Computed values

At the rVV10 level, a sheet of Bi3InSb2Te9 in Cm (1 layer) shows a computed electronic band gap of 0.61 eV.
At the DFT-HSE06 level, the (112̄0) facet of InAl₃P₂As₂ in R3m, No. 160 (6.0 Å thick) shows a computed electronic band gap of 1.14 eV.
At the DFT-HSE06 level, the (100) surface of In2Al3Sb5 in I-4m2 (4.5 Å film) shows a computed electronic band gap of 1.79 eV.
According to HISS+SOC, the (010) facet of Ga₃AlN₂As₂ in Cm, No. 8 (5.3 Å thick) has a computed electronic band gap of 1.81 eV.
At the DFT-r2SCAN level, a (100) film of CuAsSe2 (about 8 Å thick (on the ordered crystal's own axes)) shows a computed electronic band gap of 0.45 eV.
At the HISS level, IrNiAg₅ in Cm, No. 8 shows a computed electronic band gap of 0.00 eV.
According to DFT-HSE06, the (11-20) surface of B2PSb in R3m (6.9 Å film) has a computed electronic band gap of 1.00 eV.
According to DFT-r2SCAN, the (110) facet of LaY₂Cu in P4/mmm, No. 123 (7.4 Å thick) has a computed electronic band gap of 0.00 eV.
According to DFT-HSE06, the (100) facet of Ta₈Pd in I4/mmm, No. 139 (14.4 Å thick) has a computed electronic band gap of 0.00 eV.
According to DFT-HSE06, SrAgTaS₄ in P2₁/m, No. 11 (remark: doubtful: it relaxed to a cell whose proportions differ from the given one's by over 8%) has a computed electronic band gap of 3.15 eV.
At the DFT-PBEsol level, Hf2Co6B in Fm-3m shows a computed electronic band gap of 0.00 eV.
At the HISS level, the (112̄0) facet of Ti₂GaN in R3m, No. 160 (8.9 Å thick) shows a computed electronic band gap of 0.00 eV.
According to DFT-PBEsol, the (001) surface of WMo2Si6 in Fmmm (13.6 Å film) has a computed electronic band gap of 0.00 eV.
At the DFT-HSE06 level, the (110) surface of Sr2MgSn in Fm-3m (8.5 Å film) shows a computed electronic band gap of 0.00 eV.
According to DFT-HSE06, the (101) surface of Ti3GaN in P4/mbm (13.5 Å film) has a computed electronic band gap of 0.00 eV.
At the HSE03 level, Hf₂Nb₇C₆ in P1, No. 1 shows a computed electronic band gap of 0.00 eV.
According to DFT-HSE06, SiO₂ in P2₁2₁2₁, No. 19 has a computed electronic band gap of 7.43 eV. Experimentally, SiO2 (phase not stated) has a band gap of 9.0 eV (300 K).
At the DFT (LDA) level, ZnTaNbN4 in Imma (remark: doubtful: the gap is so narrow that the bands may be crossed or inverted) shows a computed electronic band gap of 0.03 eV.
At the N12-SX level, a slab model of the (101̄0) surface of CaAuSb (≈8-Å-thick layer) shows a computed electronic band gap of 0.61 eV.
At the DFT (LDA) level, the (112̄0) facet of CoCuSn₄ in R3̄m, No. 166 (8.8 Å thick) shows a computed electronic band gap of 0.00 eV.
According to rev-vdW-DF2, the (010) surface of MgOsO4 in Cmmm (13.0 Å film) has a computed electronic band gap of 0.00 eV.
At the DFT-HSE06 level, the (001) facet of Cs₃H₂F in Immm, No. 71 (13.0 Å thick) shows a computed electronic band gap of 2.94 eV.
According to HISS, a slab model of the (010) surface of Hf₅TaC₆ (≈15-Å-thick layer, film plane {110} in the underlying cubic frame, outermost C exchanged for Ge) has a computed electronic band gap of 0.00 eV.
At the DFT-HSE06 level, the (110) facet of orthorhombic PdSn (9.9 Å thick) shows a computed electronic band gap of 0.00 eV. In experiments on bulk PdSn (B31, Pnma), the band gap is 0 eV (a metal, no gap).